Computed values

Crystal & Symmetry & Case & Method & Rate at which polar phonons scatter electrons in the pure crystal at 900 K [per ps] & Seebeck coefficient with 10¹⁹ electrons per cm³ at 900 K by AMSET [μV/K] \\
\hline
Ga2SbP & I-42d, #122 & temperature: 900, bands: hse06, carriers: electrons, doping: 19 & AMSET without the carriers' screening of phonons (r2SCAN's bands fitted to HSE06's, with spin-orbit coupling) & 28.0 & -455 \\